Computed values

- BaPdCuSb2 (#129): r2SCAN 5d-projected local density of states at the Fermi level per eV per barium atom 0.27, 4d-projected local density of states at the Fermi level per eV per palladium atom 0.29, 3d-projected local density of states at the Fermi level per eV per copper atom 0.16, 5s-projected local density of states at the Fermi level per eV per antimony atom 0.031, 5p-projected local density of states at the Fermi level per eV per antimony atom 0.50